First-principles data

Ti6CBi2 [I4/mmm], (101) surface, 9.7 Å film by WC => work function φ 3.62 eV
tetragonal CoBa2N2 [I4/mmm], (001)-oriented surface, 19.0 Å thick layer by r²SCAN (remark: doubtful) => work function φ 1.51 eV